Computed values

Crystal, Symmetry, Case, lab value, Method, Remark, Result
TlLuTeSe, P2₁/m, -, -, r²SCAN+rVV10, -, density 8.05 g/cm3; E_compound − E_competing phases -4 meV atom⁻¹; atomization energy per atom 4.37 eV per atom
Li3AuO3, P42/mnm, -, -, HSEsol, -, calculated VBM–CBM gap 3.77 eV
NbS₂Cl₂, C2/m, -, -, r²SCAN+rVV10, -, calculated E_g (freestanding monolayer) 1.93 eV
Mn₂PI, P-3m1, -, -, r²SCAN+rVV10, -, volume per atom 22.1 Å³ per atom
Mg₂MnWO₆, R3, -, -, r²SCAN+U, -, calculated minimum vertical gap between the valence and conduction bands 2.39 eV
Cs₂Sr₃Si₈, R-3m, -, -, r2SCAN, -, formation energy -0.27 eV per atom
CsPdF₃, Pm-3m, transition: Néel, -, "r²SCAN linear response, Monte Carlo", -, Néel temperature from linear-response theory 732 K
K₂PdTeO₅, Imma, -, -, r2SCAN, -, shear elastic modulus 49 GPa; Young's modulus of elasticity 126 GPa
Cu2HgSiS4, Pmn21, -, "density = 5.2271 g/cm³ (orthorhombic, X-ray density)", r²SCAN+rVV10, -, density 5.30 g/cm3; E_compound − E_competing phases -5 meV atom⁻¹; atomization energy per atom 3.76 eV per atom
NaCrPO₄, P2₁/m, -, -, r²SCAN+U+rVV10, -, formation energy -2.36 eV per atom
CoVO₃, Cc, -, -, r²SCAN+U, -, net magnetization 0.40 μB/atom
wurtzite BeO, -, -, band gap = 10.6 eV, DD-RSH-CAM, -, calculated VBM–CBM gap 11.71 eV
Ag₂WBr₆, C2/m, -, -, r²SCAN+rVV10, -, formation energy -0.40 eV per atom
ScWB4, Immm, -, -, r2SCAN, -, compression modulus 271 GPa
AgHg4O4F, P-1, -, -, HSE06, -, calculated VBM–CBM gap 2.15 eV
K₂Ti₃F₁₁, Pmm2, -, -, r²SCAN+U, -, maximum on-site magnetic moment 0.71 Bohr magnetons; saturation magnetisation μ_0M_s 0.00 T; energy gain of the FM state over the most stable alternative spin configuration -14.6 meV per magnetic atom
BaNiTiSeS₂, Cmcm, -, -, r2SCAN, -, net magnetization 0.02 μB/atom
HgBeCrF₄, P4/n, -, -, r²SCAN+rVV10, -, volume per atom 16.0 Å³ per atom
Ag₂PdCl₅, P-1, -, -, r2SCAN, -, volume per atom 24.6 Å³ per atom
NaRa₂OsO₆, R-3m, -, -, r2SCAN, the crystal is unstable, reaction energy for O₂ evolution 5.11 eV per molecule
Al₂VO₄(PO₄), C2, -, -, HSE06, -, formation energy -2.75 eV per atom
Ba2CuUO6, I4/mmm, -, -, r²SCAN+U, -, volume per atom 14.9 Å³ per atom
HfIrPt₂, P4/mmm, -, -, r2SCAN, -, volume per atom 15.8 Å³ per atom
(NS₂)(AsF₆), C2/m, -, "density = 2.66 g/cm³ (monoclinic, single crystal, 293 K, X-ray density, X-ray diffraction)", r²SCAN+D4, -, density 2.86 g/cm3; E_compound − E_competing phases 65 meV atom⁻¹
Cs₃LiBS₄, P-1, -, -, PBE, -, net magnetization 0.00 μB/atom
Rb₂CuFeF₆, Fm-3m, -, -, r2SCAN, -, calculated minimum vertical gap between the valence and conduction bands 0.16 eV
CrNbVO₆, P312, -, -, PBE, -, maximum on-site magnetic moment 2.43 Bohr magnetons; saturation magnetisation μ_0M_s 0.49 T; abs(P(E_F)) 100 %; energy gain of the FM state over the most stable alternative spin configuration 42 meV per magnetic atom
Lu3ScTe6, C2/m, -, -, r²SCAN+rVV10, -, calculated VBM–CBM gap 0.91 eV
FeScIrO6, P42nm, -, -, r²SCAN+U, -, maximum on-site magnetic moment 3.90 Bohr magnetons; saturation magnetisation μ_0M_s 0.23 T; abs(P(E_F)) 8 %; energy gain of the FM state over the most stable alternative spin configuration 37 meV per magnetic atom
Sb₂OS₂, Pnma, -, -, r²SCAN+D4, -, formation energy -0.62 eV per atom
CrVF₅, C2/c, -, -, HSE06, -, calculated VBM–CBM gap 2.86 eV
Cs2AlH3, P63mc, -, -, r2SCAN, -, density 3.00 g/cm3; E_compound − E_competing phases 24 meV atom⁻¹; atomization energy per atom 2.24 eV per atom